{"compound": "thermal ALD of Rh on Rh(100) using sequential pulses of Rh(hfac)(CO)2, O3 and H2", "system": "doses: 10 Pa for 2 s then 100 Pa for 10 s then 100 Pa for 10 s, with 5 s purges, hfac: hexafluoroacetylacetonate", "method": "a mean-field microkinetic model on optB88-vdW//rev-vdW-DF2 (worse than guessing on published processes)", "remark": "this model missed its lab check; the model has no sink for the precursor's carbon, so any that stays limits growth; saturation is unsure, as dense layers rebuild the surface; self-limited growth; the cycles swing, perhaps falsely, and their mean is taken", "net Rh atom uptake per ALD cycle at 200 °C [atoms/nm²]": 1.8}